r²SCAN predicts that the Ti-Fe-Zn compound TiFe2Zn (P4/mmm) has a spectral position of the reflectivity minimum of 450 nm and a reflectance R(λ_dip) of 51 %.

r²SCAN gives zirconium iridium nitride (Zr6Ir2N) (P21/c) a NN Zr–N separation of 2.26 Å and a NN Zr–Ir separation of 2.65 Å.

r²SCAN gives ThCr2Si2-type LaCo2Si2 a lanthanum 5d density of states at the Fermi energy per eV per lanthanum atom of 0.73, a lanthanum 4f density of states at the Fermi energy per eV per lanthanum atom of 0.074, a cobalt 3d density of states at the Fermi energy per eV per cobalt atom of 0.63 and a silicon 3p density of states at the Fermi energy per eV per silicon atom of 0.28.

r2SCAN+U+rVV10 gives potassium mercury manganese chloride (KHgMnCl5) (C2/c) a convex hull distance ΔE_hull of 59 meV atom⁻¹, a calculated density of 3.55 g cm⁻³ and a spin-orbit-corrected formation energy per atom of -1.424 eV/atom.

r²SCAN predicts that BaBPO5 (P3221) has an electron effective mass of 0.50 m0.

r2SCAN+U predicts that BiFeO(AsO4) (P-1) has an arsenic 4s occupation number per atom of 0.5, an occupied As 4s band center relative to the valence band maximum of -10.19 eV, an arsenic 4p occupation number per atom of 1.2, an occupied As 4p band center relative to the valence band maximum of -6.52 eV, an oxygen 2p occupation number per atom of 5.0 and an occupied O 2p band center relative to the valence band maximum of -4.26 eV.

r²SCAN gives the Ca-Mg-Zn compound CaMgZn17 (R3m) an imaginary part of the dielectric constant due to interband transitions at 0.5 eV of 189, an imaginary part of the dielectric constant due to interband transitions at 0.75 eV of 101, an imaginary part of the dielectric constant due to interband transitions at 1 eV of 53, an imaginary part of the dielectric constant due to interband transitions at 1.25 eV of 38, an imaginary part of the dielectric constant due to interband transitions at 1.5 eV of 38 and an imaginary part of the dielectric constant due to interband transitions at 2 eV of 34.

r²SCAN predicts that K2 Mg2 O6 Te1 (C2/m) has a convex hull distance ΔE_hull of 0.0 meV atom⁻¹, a cohesion energy of 4.33 eV/atom, a calculated density of 3.83 g cm⁻³ and a spin-orbit-corrected formation energy per atom of -2.098 eV/atom.

r²SCAN gives calcium titanium platinum silicide (Ca2TiPt3Si4) (P-4m2) a reflectance at 450 nm of 50 %, a reflectance at 550 nm of 63 %, a reflectance at 633 nm of 60 % and a reflectance at 650 nm of 59 %.

r2SCAN+rVV10 predicts that WMo3Te2S6 (P-6m2) has an imaginary part of the dielectric constant due to interband transitions at 0.5 eV of 0.03, an imaginary part of the dielectric constant due to interband transitions at 0.75 eV of 0.19, an imaginary part of the dielectric constant due to interband transitions at 1 eV of 4.3, an imaginary part of the dielectric constant due to interband transitions at 1.25 eV of 2.7, an imaginary part of the dielectric constant due to interband transitions at 1.5 eV of 4.5 and an imaginary part of the dielectric constant due to interband transitions at 2 eV of 8.2.

r²SCAN gives the W-Cr-Rh compound WCrRh6 (P-6m2) an incompressibility of 273 GPa.

r²SCAN gives europium iron arsenide (EuFe2As2) (I4/mmm) a CIELAB lightness of 74, an a* (CIELAB colour) of 2, a color parameter b* of 3 and a metric chroma C*ab of 4.